Compound & Symmetry & System & Theory & Remark & Result & observed \\
\hline
CdZn₂S₃ & Cm & neutral vacancy on the Zn sublattice (site 4 of 4), 36-atom cell & DFT (r2SCAN) & - & mean outward relaxation of the nearest neighbours around the defect 0.013 Å; largest displacement magnitude among host-lattice atoms 0.248 Å & - \\
Pd₉Ni₂Te & P4/mmm & neutral Te-on-Pd antisite defect (site 4 of 4), 24-atom cell & DFT (PBEsol) & doubtful & total magnetic moment per cell 3.492 μB & - \\
Cr (chromium) & Pm-3n & (111) surface plane, 4.2 Å film & MEAM (force field) & - & surface energy 2.16 J/m2 & Cr (bcc, Im-3m): mean surface energy = 2.2 J/m² \\
MoCo₂Al & P4/mmm & - & hybrid DFT (HSE06) & - & calculated electronic band gap 0.00 eV & - \\
(110)-oriented MnNiSn surface & F-43m & 4.1 Å film & DFT (PBEsol) & - & net magnetic moment μ 1.32 Bohr magnetons per atom & - \\
CsRbPtC2 & P3m1 & neutral C interstitial, 30-atom cell, from the pure elements & DFT (LDA) & doubtful: it includes the strain energy of another functional's geometry & defect formation enthalpy ΔHf 2.62 eV & - \\
BaPd₂Ga & R-3m & - & r²SCAN+SOC & - & electronic DOS in a window of about ±0.2 eV centered on the Fermi energy 0.454 states/eV per atom; average vF 5.296 10⁵ m/s & - \\
La2FeCo3As2N2 & Cm & - & DFT (PBEsol) & - & volumetric mass density 8.174 g/cm³; mean NN distance 2.072 Å; a 10.84 Å; unit-cell parameter b 3.764 Å; cell parameter along the c axis 6.852 Å; angle β between the conventional lattice vectors a and c 90.33 deg & - \\
W₃Ga & Pm-3n & - & DFT (LDA) & - & electronic DOS in a window of about ±0.4 eV centered on the Fermi energy 0.399 states/eV per atom & - \\
Ti3Rh6SnGe2 & Immm & - & DFT (PBEsol) & - & electronic DOS in a window of about ±0.4 eV centered on the Fermi energy 0.535 states/eV per atom; shear modulus (VRH average) 74.70 GPa; VRH-averaged elastic modulus E 201.1 GPa; maximum phonon frequency at Γ (simulation cell) 273.7 cm^-1; mixing energy relative to TiRh₂Sn and TiRh₂Ge in the I4/mmm structure 3.881 meV atom⁻¹; VRH Poisson's ratio 0.346 & - \\
ordered Hf₀.₅Zr₀.₅Ta₂ & F-43m & neutral Hf-on-Ta antisite defect, 24-atom cell, from the pure elements & DFT (PBEsol) & - & defect formation enthalpy ΔHf 0.55 eV & - \\
Y4ScS5 & I4/mmm & neutral S vacancy (next to 1 Sc and 5 Y), 50-atom cell & r²SCAN+SOC & - & electronic DOS in a window of about ±0.4 eV centered on the Fermi energy 0.464 states/eV per atom & - \\
Pb₃O₄ (lead(II,IV) oxide) & Pbam & vanadium dopant on a Pb site (site 1 of 2), 1 in 12 & DFT (PBEsol) & - & calculated E_LUMO − E_HOMO 0.000 eV & - \\
Zr₅Sb₃ & P6₃/mcm & - & r²SCAN-L & - & electronic DOS in a window of about ±0.4 eV centered on the Fermi energy 0.851 states/eV per atom & - \\
(100)-oriented Ti₅Cu surface & Cmmm & 8.0 Å film & optB88-vdW & - & work function 4.01 eV & - \\
K2FeGeTe4 & I-42m & - & rVV10 & - & largest atomic spin magnetic moment 3.205 μB & - \\